Computed values

Compound, Symmetry, Case, Functional, Atomic volume [Å³ per atom]
orthorhombic VTiO₄, Pnc2, -2% uniaxial strain along [001], PET-OMat-S (machine-learned potential), 10.3